{"formula": "monoclinic LaBiOS2", "xc": "r²SCAN", "net spin moment [μB per atom]": 0.00}
{"formula": "Cd2Zn3I8", "sg": "P21/m", "xc": "r2SCANh", "V/N [Å³/atom]": 39.1}
{"formula": "calcium strontium orthosilicate", "sg": "P2_1/c, monoclinic", "xc": "r²SCAN", "ΔEf [eV/atom]": -3.31}
{"formula": "nickel tellurite", "sg": "Pnma, orthorhombic", "xc": "HSE06", "theoretical band gap Eg [eV]": 3.80}
{"formula": "Ga2Ge2AsTe", "sg": "R3m, rhombohedral", "case": "neutral vacancy on the Ge sublattice (V_Ge), Ge-rich", "xc": "r2SCAN+rVV10", "energy of formation [eV]": 1.89}
{"formula": "Mg2InAl3Te4Se4", "sg": "P2", "xc": "r2SCAN+rVV10", "net spin moment [μB per atom]": 0.00}
{"formula": "Zr6TaIn3C6Bi2", "sg": "P2/m, monoclinic", "xc": "r2SCAN+rVV10", "equilibrium morphology flatness": 5.61, "fractional area of the dominant set of symmetry-equivalent faces on the Wulff polyhedron [%]": 76, "weighted surface energy of the Wulff shape [J/m2]": 0.58}
{"formula": "Pt3Ga2GeSi3", "sg": "Pcca, orthorhombic", "xc": "r²SCAN", "ΔEf [eV/atom]": -0.47}
{"formula": "Pr2Ti2O5S2", "sg": "I4/mmm, tetragonal", "xc": "HSE06", "remark": "4f levels left out", "theoretical band gap Eg [eV]": 2.05}
{"formula": "CuAlI4", "sg": "I-4", "xc": "r2SCAN+rVV10", "bulk modulus B [GPa]": 15}
{"formula": "BaTi4O6", "sg": "P4/mmm", "xc": "r2SCAN+U", "shear modulus G [GPa]": 98, "elastic modulus (E) [GPa]": 248}
{"formula": "Ta2Sb", "sg": "P4/nmm", "xc": "r²SCAN", "ρ_calc [g/cm^3]": 12.40, "energy above the convex hull of competing phases [meV/atom]": 63, "atomisation energy per atom [eV/atom]": 6.27, "density of states at the Fermi level [per eV per atom]": 0.37}